Simulation summary

formula; system; theory; remark; CQ(⁷³Ge) [MHz]; asymmetry parameter of the electric-field-gradient (EFG) tensor; spin-up minus spin-down electron count in the atom's Voronoi cell [electrons]; integrated s spin density inside the atomic PAW sphere [electrons]; p-projected spin magnetization within the atom's PAW sphere [electrons]; d-orbital spin population in the atom's PAW sphere [electrons]
α-quartz GeO2; Ti_Ge, charge +1, spin 1/2, about C1 symmetry, nucleus: Ge with 4 O at 1.71 to 1.85 Å, 1.85 Å from the atom with the most spin; HSE06 hybrid DFT; a lower, rearranged state exists; -61.5; 0.13; -0.009; -0.004; -0.012; 0.001